SrLa2ZrO6 in R3, V substituting for Zr, 1 in 4 / DFT-HSE06 / theoretical max. energy gap near EF: 2.881 eV / theoretical energy gap between occupied and unoccupied states: 2.881 eV / cell spin magnetic moment: 1 μB / largest atomic spin magnetic moment: 0.847 μB
V3SeS3 in #8 / PBEsol+DMFT / theoretical band gap Eg: 0.00 eV